## Sr2Si3O8 [P2_1, no. 4]
G0W0@r2SCAN results
calculated Eg,dir − Eg (G0W0, no excitonic effects): 0.15 eV

## RaBa3SrO9 [I4mm, no. 107]
G0W0@r2SCAN results
calculated Eg,dir − Eg (G0W0, no excitonic effects): 0.00 eV

## Ca3Cd2O5 [Immm]
G0W0@r2SCAN results
calculated Eg,dir − Eg (G0W0, no excitonic effects): 0.19 eV

## ThAl2CaO6 [Pmma, no. 51]
G0W0@r2SCAN results
calculated Eg,dir − Eg (G0W0, no excitonic effects): 0.02 eV

## SnZr3O8 [P-43m, no. 215]
G0W0@r2SCAN results
calculated Eg,dir − Eg (G0W0, no excitonic effects): 0.05 eV

## Mg5O4Te [P-42_1m, no. 113]
G0W0@r2SCAN results
calculated Eg,dir − Eg (G0W0, no excitonic effects): 0.03 eV

## WBeO4 [F-43m, no. 216]
G0W0@r2SCAN results
calculated Eg,dir − Eg (G0W0, no excitonic effects): 0.00 eV

## Al3BaLiN4 [I4_1/a, no. 88]
G0W0@r2SCAN results
calculated Eg,dir − Eg (G0W0, no excitonic effects): 0.16 eV

## brookite TiO2 [Pbca]
G0W0@r2SCAN results
calculated Eg,dir − Eg (G0W0, no excitonic effects): 0.00 eV

## TaTiLaO6 [P312, no. 149]
G0W0@r2SCAN results
calculated Eg,dir − Eg (G0W0, no excitonic effects): 0.08 eV

## Al2InP3 [Cmc2_1, no. 36]
G0W0@r2SCAN results
calculated Eg,dir − Eg (G0W0, no excitonic effects): 0.22 eV

## Ga5O6N [P63mc]
G0W0@r2SCAN results
calculated Eg,dir − Eg (G0W0, no excitonic effects): 0.00 eV